Calculated properties

Crystal & Space group & Functional & Result \\
\hline
NiLa$_{4}$Ge$_{2}$ & #11 & DFT-r2SCAN & principal component of the electric field gradient at the nickel site 11.4 ×10²¹ V/m²; η of the EFG at Ni 0.37; Ni quadrupolar coupling magnitude 44.7 MHz; highest Ni NQR frequency 22.8 MHz \\
Y2Mg3Au9 & C222 & DFT-r2SCAN & minimum magnesium–gold bond distance d$_{min}$ 2.72 Å; shortest Mg–Mg bond length 2.72 Å; shortest Au–Au bond length 2.80 Å; minimum yttrium–gold bond distance d$_{min}$ 2.98 Å \\
Tl$_{2}$RbBSe$_{3}$ & #11 & r2SCAN+rVV10 & effective mass of electrons 0.58 m0 \\
CeNi5In & P63/mmc & DFT-r2SCAN & computed E$_{g}$ 0.00 eV \\
TiNbCu4 & Immm & DFT-r2SCAN & average QTAIM charge of Ti 1.24 e; average QTAIM charge of Nb 0.78 e; average QTAIM charge of Cu -0.50 e \\
Ga$_{3}$AuY$_{3}$Ge$_{2}$ & #189 & DFT-r2SCAN & reflectance at a wavelength of 450 nm 60 %; reflectance at a wavelength of 550 nm 52 %; reflectance at a wavelength of 633 nm 52 %; reflectance at a wavelength of 650 nm 52 % \\
LaIrAl4 & Pmma & DFT-r2SCAN & average imaginary part of the interband relative permittivity (800–2500 nm) 24 \\
MnTeO2 & R-3m & r2SCAN+U & lightness in the CIE L*a*b* color space 82; CIELAB a* (+ red, − green) 0.00; yellowness (b*) 5; C* value in CIELAB color space 5 \\
NbHfBiO$_{6}$ & #102 & DFT-r2SCAN & ratio of bulk modulus to shear modulus 2.42; speed of sound (longitudinal) 6.06 km s⁻¹; transverse elastic wave velocity v$_{t}$ 3.13 km s⁻¹; average sound speed v$_{avg}$ 3.50 km s⁻¹; θ$_{Debye}$ 438 K; lower limit of lattice thermal conductivity 1.2 W/(m K) \\
ZrTi2Ga2 & P4/mbm & DFT-r2SCAN & shortest Ga–Ga bond length 2.53 Å; minimum titanium–gallium bond distance d$_{min}$ 2.65 Å; minimum zirconium–gallium bond distance d$_{min}$ 2.91 Å \\
BaAgTeF & P4/nmm & r2SCAN+rVV10 & m$_{e}$* in the ab plane 0.30 m0; effective mass of electrons along the crystallographic c axis 0.39 m0 \\
BiYLa & #139 & r2SCAN+rVV10 & bare conduction-electron plasma energy E$_{p}$ 3.30 eV; minimum unscreened ħω_p over polarizations 1.87 eV; lowest-energy plasmon 12.30 eV; fraction of incident sunlight absorbed by an opaque specimen 50 %; T$_{vis}$ of a 10 nm film 34 %; hyperbolic window width 0.00 eV \\
Cs$_{3}$AcAs$_{2}$O$_{8}$ & #164 & DFT-r2SCAN & hull distance 1 meV/atom; E$_{coh}$ 4.63 eV atom⁻¹; crystal density 5.13 g/cm³; formation energy per atom including spin-orbit coupling -2.194 eV atom⁻¹ \\
RuGdCa$_{2}$O$_{6}$ & #7 & DFT-r2SCAN & electron effective mass for density of states calculations 3.4 m0; effective density of states in the conduction band at room temperature 1.6e+20 per cm³; energy distance to the next-lowest conduction band with the same spin orientation 0.09 eV; hole effective mass m$_{p}$* 4.7 m0; hole DOS mass m$_{dh}$ 4.9 m0; N$_{V}$ (300 K) 2.7e+20 per cm³ \\
Ca2CuUS5 & Cmc21 & DFT-r2SCAN & effective mass of holes in the c direction 1.1 m0; a-axis hole effective mass 1.3 m0; hole effective mass along the b axis 19 m0 \\
Sm$_{3}$WO$_{9}$B & #173 & DFT-r2SCAN & average QTAIM charge of Sm 2.27 e; average QTAIM charge of W 3.11 e; average QTAIM charge of B 2.40 e; average QTAIM charge of O -1.37 e \\
Al$_{4}$Ga$_{3}$Ba & #123 & DFT-r2SCAN & σ$_{abs}$/V for a small spherical nanoparticle in water at λ = 400–700 nm 8.6 μm²/μm³; σ$_{abs}$/V for a small spherical nanoparticle in water at λ = 700–1350 nm 2.5 μm²/μm³ \\
V2FeCo & P4/mmm & DFT-r2SCAN & wavelength of the reflectance dip 600 nm; reflectivity at the dip wavelength 53 % \\
ScYGe & #139 & DFT-r2SCAN & Y local moment 0.21 μ_B; Sc local moment 0.25 μ_B; Ge local moment -0.05 μ_B \\
AgRhCa$_{4}$ & #123 & DFT-r2SCAN & calcium 3d density of states at the Fermi energy per eV per calcium atom 0.27; rhodium 4d density of states at the Fermi energy per eV per rhodium atom 0.14; silver 4d density of states at the Fermi energy per eV per silver atom 0.010 \\
CoCs$_{2}$F$_{6}$ & #225 & r2SCAN+U & ratio of bulk modulus to shear modulus 2.67; speed of sound (longitudinal) 2.65 km s⁻¹; transverse elastic wave velocity v$_{t}$ 1.32 km s⁻¹; average sound speed v$_{avg}$ 1.49 km s⁻¹; θ$_{Debye}$ 164 K; lower limit of lattice thermal conductivity 0.41 W/(m K) \\
ilmenite-type MnNaCl$_{3}$ & - & r2SCAN+U & m$_{e}$* in the ab plane 6.0 m0 \\
AlLaGe & #187 & DFT-r2SCAN & σ$_{abs}$/V for a small spherical nanoparticle in water at λ = 400–700 nm 17 μm²/μm³; σ$_{abs}$/V for a small spherical nanoparticle in water at λ = 700–1350 nm 4.7 μm²/μm³ \\
Cu$_{10}$HfSc & #47 & DFT-r2SCAN & principal component of the electric field gradient at the scandium site 3.67 ×10²¹ V/m²; η of the EFG at Sc 0.09; Sc quadrupolar coupling magnitude 19.5 MHz; highest Sc NQR frequency 4.17 MHz; principal component of the electric field gradient at the hafnium site 19.0 ×10²¹ V/m²; η of the EFG at Hf 0.11 \\